Simulation summary

RS-DDH gives ZnTeO₄ (space group No. 13) (8 GPa) a calculated Eg (direct) of 3.981 eV.

hybrid DFT (HSE06) gives CdSiN2 (space group I-42d) a calculated Eg (direct) of 3.670 eV.

PBEsol+D3(BJ) predicts that ordered Ga₀.₅Al₀.₅N (space group No. 123) has a calculated Eg (direct) of 2.398 eV.

MS2 predicts that PbMg2SeTe2 (space group Cm) has a calculated Eg (direct) of 2.022 eV.

HISS gives MgHgZn₂Te₄ (space group No. 115) a calculated Eg (direct) of 1.990 eV.

DFT-PBEsol gives MgBe₂Zn₂Se₅ (space group No. 160) (in the MgBe₂Zn₂S₅ lattice) a calculated Eg (direct) of 2.562 eV.

hybrid DFT (HSE06) gives Ga₃AlP₂Sb₂ (space group No. 35) (+4.5% strain along [001], no Poisson relaxation) a calculated Eg (direct) of 0.754 eV, an energy relative to the unstrained structure of 16.52 meV atom⁻¹ and a uniaxial stress (tension positive) of 4.724 GPa.

DD-RSH-CAM+SOC gives zinc pyrophosphate (space group No. 15) a calculated Eg (direct) of 8.559 eV.

hybrid DFT (HSE06) gives SrW₂O₆ (space group No. 12) ((001)-plane biaxial strain: -0.5%) a calculated Eg (direct) of 2.613 eV, an energy relative to the unstrained structure of 0.721 meV atom⁻¹ and a mean in-plane normal stress in the tension-positive convention of -1.589 GPa.

HSEsol gives BaAl₂SnO₆ (space group No. 164) a calculated Eg (direct) of 3.102 eV.

DD-r²SCANH predicts that NiAs-type MgSe (space group P63/mmc) has a calculated Eg (direct) of 4.125 eV. When MgSe (zinc blende, F-43m) is measured, the band gap is 4.05 eV (300 K).

hybrid DFT (HSE06) predicts that TiS2 (space group Pbca) has a calculated Eg (direct) of 1.192 eV.

HSEsol predicts that KRhSe₂ (space group No. 164) has a calculated Eg (direct) of 2.043 eV.

LAK predicts that Ga₂AlPAs₂ (space group No. 8) has a calculated Eg (direct) of 2.293 eV.

DSH predicts that CsZnTlCl₄ (space group No. 107) has a calculated Eg (direct) of 6.637 eV.

HSE12 predicts that Mg3TaN3 (space group Cmcm) (+2% biaxial strain in the (100) plane) has a calculated Eg (direct) of 0.279 eV.